Calculated properties

formula & symmetry & system & method & remark & electron effective mass [electron masses] \\
\hline
InZnAsS & No. 160 & - & TASK & - & 0.14 \\
ordered GeS$_{0.25}$Se$_{0.25}$Te$_{0.5}$ & No. 160 & - & HSE12s & - & 0.24 \\
InCuMgS$_3$ & No. 8 & - & HISS & - & 0.23 \\
GaSc$_2$YN$_4$ & No. 6 & - & PBEsol & - & 0.73 \\
PbZn3Se4 & P-43m & - & HISS+SOC & - & 0.26 \\
Ra$_4$Ba$_2$As$_3$I$_3$ & No. 2 & - & r2SCAN & doubtful & 0.47 \\
Sc$_2$AgAsSe$_2$ & No. 119 & - & LDA & - & 1.05 \\
Fr2Mn2Br5Cl & Amm2 & - & r2SCAN+rVV10 & not the ground state & 1.43 \\
AlKCs$_2$H$_6$ & No. 225 & - & r2SCAN & - & 0.39 \\
SnCd$_2$Se$_3$S & No. 8 & - & r2SCAN & - & 0.19 \\
Zn$_5$CdMgSe$_7$ & No. 160 & - & SCAN+rVV10 & - & 0.12 \\
Cu$_2$MgSiS$_2$Te$_2$ & No. 5 & - & r2SCAN+D3(BJ) & - & 0.22 \\
SnMgPbS$_3$ & No. 44 & - & revTPSS & doubtful: the gap is so narrow that the bands may be inverted & 0.24 \\
B1 CsF & - & -0.8% uniaxial deformation along [001] & rSCAN & - & 0.41 \\
SnZnNa$_2$Se$_4$ & No. 121 & - & r2SCAN & - & 0.21 \\
ordered LiAl$_{0.5}$Ga$_{0.5}$S$_{1.5}$Se$_{0.5}$ & No. 1 & - & PBEsol & - & 0.37 \\
Ca2SiF8 & C2/m & - & r2SCAN & - & 0.59 \\
ordered HfAuIn$_{0.25}$Ga$_{0.75}$ & No. 215 & - & LDA & - & 0.35 \\
ordered Mg$_{0.5}$Cd$_{0.5}$HfO$_3$ & No. 38 & - & BEEF-vdW & - & 0.42 \\
Y$_2$In$_3$SbTe$_6$ & No. 8 & - & HSE06 & - & 0.33 \\
ordered Ba$_{0.5}$Sr$_{1.5}$MgSbAs & No. 8 & - & HISS & doubtful & 0.21 \\
Zn$_2$Mg$_2$Hg$_3$Se$_7$ & No. 1 & - & SOGGA & - & 0.06 \\
monoclinic CaMgK2I6 & Pm & - & LDA & - & 0.34 \\
Al$_4$Ga$_2$P$_5$As & No. 156 & - & mTASK & - & 0.35 \\